Computed values

We ran r²SCAN on a tantalum atom occupying a hafnium lattice site complexed with the oxygen vacancy in ZrHfO4 (Pc, no. 7) (atomically ordered alloy, global-minimum geometry for each charge state q) (remark: the supercell may bias an open shell's anisotropy; not checked against measurements) and found that its lowest eigenvalue of the elastic dipole tensor in charge state 0 (positive for lattice expansion) is -7.4 eV, its P2 (q = 0), elastic dipole tensor eigenvalue with P1 ≤ P2 ≤ P3 (positive for expansion) is -4.7 eV and its maximum eigenvalue of the elastic dipole tensor Pij for q = 0 (positive = expansive) is -3.0 eV.
When the reaction MoHCp(CO)3* + O* → MoHCp(CO)2* + CO2* on Mo(110) precovered with 11.4 O per nm² (1.75 nm² cell) is calculated with rev-vdW-DF2 (remark: this method missed its lab check on clean surfaces' barriers; a bond is so stretched that an adsorbate may be little more than its pieces; it may split as it lands; the layer rearranges into a lower form than its reference; the layer has a lower arrangement that the search missed; the barrier may be far too high, as the path may not begin at the reactant's lowest pose; the layer rearranges into a higher form than its reference, and a lower one may exist), the Ea relative to separately adsorbed reactants is 2.76 eV.
We ran HSE06+rVV10 on r²SCAN+rVV10 geometries on one cadmium atom on an unsupported 1H-MoTe2 monolayer with a pair of tellurium vacancies stacked directly above one another in the two faces (landing site, 61 atoms in the sheet supercell) and found that its energy of the highest occupied state referenced to the atom-side vacuum level is -4.88 eV and its lowest unoccupied level relative to vacuum on the atom side is -3.97 eV.
When an O atom (bonded to 2 In and 1 Ga; 3.40 Å from the defect) at an O vacancy (charge +2; the missing O was bonded to 3 In; nearest metals In at 2.4 Å, In at 2.5 Å, In at 3.0 Å, Zn at 3.1 Å and In at 3.2 Å) in amorphous In-Ga-Zn oxide (In:Ga:Zn = 3:1:1) is calculated with r²SCAN (remark: not checked against measurements; a learned potential made the glass; without the cell's charged background, about 0.2 eV higher per unit of positive charge; with the core hole its sign may differ), the initial-state contribution to the O 1s binding energy shift from the average over O atoms in the defect-free film is 0.39 eV and the change in the atom's initial-state O 1s binding energy on introducing the defect is 0.13 eV.
When an O atom (bonded to 2 In and 1 Ga; 3.19 Å from the defect) at interstitial H (charge -1; as a hydroxyl; nearest metals Ga at 2.6 Å, Ga at 2.6 Å, Ga at 2.7 Å, Ga at 2.8 Å and Ga at 3.0 Å) in a-In-Ga-O (cation ratio In:Ga = 1:5) is calculated with r²SCAN (remark: not checked against measurements; a learned potential made the glass; metals trap two of the electrons, and in HSE06 such forms are almost never as stable as charge +1; includes a lasting rearrangement of the glass; without the cell's charged background, about 0.2 eV higher per unit of positive charge; with the core hole its sign may differ), the initial-state contribution to the O 1s binding energy shift from the average over O atoms in the defect-free film is 0.17 eV and the change in the atom's initial-state O 1s binding energy on introducing the defect is 0.17 eV.
We ran r²SCAN on an O atom (bonded to 1 In and 4 Zn; to 1 In and 3 Zn without the defect; 3.03 Å from the defect) at an O vacancy holding one H (charge -1; as H on metal; the missing O was bonded to 4 Zn; nearest metals Zn at 1.7 Å, Zn at 1.8 Å, Zn at 2.3 Å, Zn at 3.2 Å and Zn at 3.4 Å) in a-In-Zn-O (cation ratio In:Zn = 1:2) (remark: not checked against measurements; a learned potential made the glass; it may ionize in a larger cell; metals trap two of the electrons, and in HSE06 such forms are almost never as stable as charge +1; includes a lasting rearrangement of the glass; without the cell's charged background, about 0.2 eV higher per unit of positive charge; with the core hole its sign may differ) and found that its initial-state contribution to the O 1s binding energy shift from the average over O atoms in the defect-free film is -0.27 eV and its change in the atom's initial-state O 1s binding energy on introducing the defect is 0.22 eV.
When the Si(GeH3)(OH)F-GeH3 + HO2⁻ reaction in aqueous solution (Si–Ge bond oxidation, SiGe cluster model) (stepwise oxidation mechanism, 3 additional explicit waters, etchant concentration 1 mol/L) is calculated with LC-ωPBE-D3(BJ)/SMD//B3LYP-D4 (remark: this method missed its lab check; the change with temperature is unreliable; ωB97M-V's barriers for Ge and SiGe are far above those from measured etch rates), the log10(k_Eyring/s⁻¹) per bond at 80 °C with 1 mol/L etchant is 2.5.
We ran r²SCAN with HSE06 band edges on argon at an interstitial site in bixbyite Sc2O3 (remark: the carriers may be the host's own; a lower state may be missing; the guest may have taken a host atom's site; a further charge may be stable) and found that its maximum stable charge state is 2 e.
When a Ga atom (bonded to 5 O at 1.85 to 2.05 Å) in a-In-Ga-O (cation ratio In:Ga = 1:2) (non-defective cell, melt-quench realization 3) is calculated with r²SCAN with semicore states (remark: such values missed their lab check; a learned potential made the glass), the ⁷¹Ga quadrupole coupling C_Q (eQV_zz/h) is 28.0 MHz.
When the reaction Si-Si + H2 → Si-H + H-Si of one molecule with one Si-Si bond in a-SiOₓ (x = 1.5, Si44O66 model) (one 2.36 Å Si–Si bond selected for low transition-state and low product energies, attacked Si with 2 O and 2 Si neighbours, leaving Si with 2 O and 2 Si neighbours at 100°, 101° and 108° to the bond) is calculated with transition-state theory on r²SCAN+rVV10 (remark: not checked against measurements; the glass is a bond-switching model; other bonds change too; may be several orders of magnitude too high; the highest of 2 saddles; no tunnelling or back reaction), the log10 of the reaction rate constant k in s⁻¹ at 25 °C, starting from the molecular precursor state beside the bond is -10.6 and the log₁₀ k_eff (effective rate per bond in s⁻¹, equilibrium with 1 bar gas, 25 °C) is -23.6.
We ran PBEsol ΔSCF on r²SCAN+rVV10 geometries on a surface Si atom (bonded to 3 Ti, and to O of the adsorbate; 0.1 Å above the adsorbate-free surface's top heavy atom) beside reacted MoOCl4 (split into Cl2Mo (on Si and Ti), O (on Si and Ti) and 2 × Cl (on Ti)) on bare C54-TiSi2(001) (coverage 0.64 per nm²) (remark: its lab check passed, but had no case like this; the thin slab distorts; the surface is metastable, as it has a lower form; other products may be lower) and found that its Si 2p3/2 binding energy (referenced to the Fermi level, calibrated to one measured line) is 100.01 eV and its Si 2p3/2 binding energy shift relative to the substrate peak is 0.85 eV.
We ran r²SCAN ΔSCF on r²SCAN+rVV10 geometries on a surface Cu atom (bonded to 9 Cu, and to C of the adsorbate; 0.1 Å above the adsorbate-free surface's top heavy atom; one of 2 alike) beside intact adsorbed C2H2 on bare Cu(111) (coverage 1.14 per nm²) and found that its Cu 2p3/2 binding energy (referenced to the Fermi level, calibrated to one measured line) is 932.74 eV, its Cu 2p3/2 binding energy shift relative to the substrate peak is -0.06 eV, its initial-state contribution to the Cu 2p3/2 core-level shift relative to the substrate peak is 0.10 eV and its final-state (screening) contribution to the Cu 2p3/2 binding energy shift from the substrate line is -0.16 eV.
We ran B3LYP-D4/C-PCM on the second intermediate in the aqueous cleavage of the Si-Si bond of SiF3-SiH2PH2 (a cluster model of phosphorus-doped silicon) by HF2⁻ (3 further explicit waters, etchant at 1 mol/L, associative path; at this point: adduct) and found that its r(Si–Si_leaving) is 2.398 Å.
We ran r²SCAN on an O atom (bonded to 2 In and 2 Zn; 3.58 Å from the defect) at an O vacancy (charge +2; the missing O was bonded to 4 In; nearest metals In at 2.4 Å, In at 2.4 Å, In at 2.7 Å, In at 2.9 Å and Zn at 3.6 Å) in a-In-Zn-O (cation ratio In:Zn = 2:1) (remark: not checked against measurements; a learned potential made the glass; without the cell's charged background, about 0.2 eV higher per unit of positive charge; with the core hole its sign may differ) and found that its initial-state contribution to the O 1s binding energy shift from the average over O atoms in the defect-free film is 0.34 eV and its change in the atom's initial-state O 1s binding energy on introducing the defect is -0.30 eV.
We ran LAK on r²SCAN geometries on GaAlAs2 (space group P-4m2) in which Zn replaces 6.25% of the Al atoms (6.8×10²⁰ cm⁻³) (ordered-alloy model without spin-orbit coupling, periodic arrangement of neutral dopant atoms, undoped bulk r2SCAN cell dimensions) (remark: not checked against measurements) and found that its penetration of the Fermi level into the valence band of the impurity-free host with as many holes in a uniform negative background is 0.185 eV.
We ran RPBE//r²SCAN+rVV10 on the ligand transfer F* + Htfac → tfac* + HF (tfac = trifluoroacetylacetonate), which hands tfac to a top Zn atom (originally bonded to 4 F and 1 O) on fluorinated (10-10) facet of wurtzite-phase ZnO carrying 11.9 F per square nanometre (A = 1.34 nm² per surface cell) (remark: not checked against measurements; the surface is metastable, as it has a lower form) and found that its pre-reaction adsorption energy, negative for a bound state is 0.66 eV, its energy change of reaction, separated reactants to products after desorption is 0.75 eV, its ΔE_rxn (separated reactants → adsorbed products, before desorption) is 0.86 eV, its product desorption energy is -0.11 eV and its reaction energy from the separated reactants to the separated products, in the surface's lowest form found is 1.03 eV.
We ran r²SCAN-D4//ωB97X-D3(BJ) on gaseous Zr(tBu)(OMe)3 (name: (tert-butyl)trimethoxozirconium) (remark: not checked against measurements; the ion is at best metastable) and found that its adiabatic electron affinity is -0.20 eV and its anion VDE is 0.71 eV.
When a Zn atom (bonded to 3 O and 1 H; to 4 O without the defect; 1.75 Å from the defect) at an O vacancy holding one H (charge +1; as H on metal; the missing O was bonded to 4 Zn; nearest metals Zn at 1.9 Å, Zn at 1.9 Å, Zn at 1.9 Å, Zn at 2.2 Å and Ga at 3.4 Å) in a-InGaZnO (In:Ga:Zn = 5:1:6) is calculated with r²SCAN (remark: such values missed their lab check; a learned potential made the glass), the electric quadrupole interaction constant C_Q(⁶⁷Zn) is -21.2 MHz and the asymmetry ηQ of the quadrupole coupling tensor is 0.41.
When the gas-phase reaction WCl5 + Si(OSiH3)3 → WCl4 + SiCl(OSiH3)3 (second reactant: a molecular model of an E′ centre, which is a threefold Si with an unpaired electron; surface modeled: silica) is calculated with ωB97X-D3(BJ), the ΔS of reaction at 1 bar and 298 K is -8.5 J/(mol K) and the zero-point vibrational energy contribution to the heat of reaction is 3.0 kJ mol⁻¹.
We ran PBEsol on HSE06 geometries on a sulfur atom occupying an oxygen lattice site complexed with an yttrium atom occupying a hafnium lattice site in monoclinic HfO2 (P2_1/c, no. 14) (charge 0, spin 1/2, on the O site with 3 Hf at a mean 2.08 Å, about C1 symmetry, nucleus: O with 3 Hf at 2.06 to 2.24 Å and 1 S at 2.35 Å, 2.35 Å from the atom with the most spin) (remark: this charge is never the stable one) and found that its isotropic hyperfine interaction with the oxygen-17 nucleus is -36.1 MHz, its ¹⁷O anisotropic hfi parameter (A∥ − a)/2 is -41.5 MHz, its e²qQ/h for ¹⁷O is -2.84 MHz and its site spin magnetisation (Voronoi-cell integration) is 0.260 electrons.
We ran LAK on r²SCAN+rVV10 geometries on Zr-doped 2H-MoSe2 (P63/mmc) with 4.17% of Mo sites substituted (6.7×10²⁰ cm⁻³) (layered crystal in bulk form, neutral dopant superlattice, r2SCAN+rVV10 cell parameters of the undoped host, SOC excluded) (remark: not checked against measurements) and found that its E(lowest split CBM level, doped) − E_CBM(undoped) is -0.011 eV, its spectral weight of the lowest sublevel of the split CBM is 40 %, its doping-induced shift of the second-lowest level of the split conduction band edge is 0.055 eV, its spectral weight of the first excited sublevel of the split conduction band minimum (CBM) is 31 %, its doping-induced shift of the third-lowest sublevel of the split conduction band edge is 0.113 eV and its spectral weight of level 3 (third-lowest in energy) of the split conduction band edge is 23 %.
We ran rev-vdW-DF2//r²SCAN+rVV10 on the etch step *TaF + *F → TaF2(g) (the Ta is an adatom, and takes F from the terrace) on F-covered Ta(110) (3.3 F atoms per nm² on the terrace) (A = 1.23 nm² per surface cell) (remark: not checked against measurements; a higher saddle may lie on the way; its electronic state is in doubt) and found that its activation barrier is 0.53 eV and its ETS − E_products(ads) is 0.46 eV.
When the reaction O-H* + AlCl3 → O-AlCl2* + HCl (first ligand exchange) on amorphous Ta2O5 with 4.7 OH/nm² (lateral cell area of 1.27 nm²) is calculated with transition-state theory on rev-vdW-DF2//r²SCAN+rVV10 (remark: r2SCAN+rVV10 missed its lab check on barriers; a higher saddle may lie on the way; one patch of a glass that a learned potential made; other bonds change too), the log10(k/s⁻¹) from the adsorbed state at 100 °C is -2.4, the log10(k/s⁻¹) from the adsorbed state at 200 °C is 0.9, the log10(k/s⁻¹) from the adsorbed state at 300 °C is 3.0 and the log10(k/s⁻¹) from the adsorbed state at 400 °C is 4.5.
We ran PBEsol on HSE06 geometries on a regular Si-Si bond with added O (charge 0; 1.1 Å into the Si from the interface; nearest its centre are O at 0.2 Å, Si at 1.6 Å and Si at 1.6 Å) in a stack of SiO2/Si(001) structure after nitridation (remark: atoms' shifts narrowly missed their lab check; one small model of the interface) and found that its defect-induced Si 2p BE shift in the initial-state approximation (one atom, 3.2 Å from the defect center) is 0.10 eV, its defect-induced Si 2p BE shift in the initial-state approximation (one atom, 3.3 Å from the defect center) is 0.10 eV, its defect-induced ΔEB(Si 2p) (initial state, averaged over 2 atoms 3.4 Å from the defect center) is 0.05 eV, its defect-induced Si 2p BE shift in the initial-state approximation (one atom, 3.8 Å from the defect center) is 0.01 eV, its defect-induced O 1s BE shift in the initial-state approximation (one atom, 4.0 Å from the defect center) is 0.00 eV and its defect-induced N 1s BE shift in the initial-state approximation (one atom, 4.0 Å from the defect center) is 0.01 eV.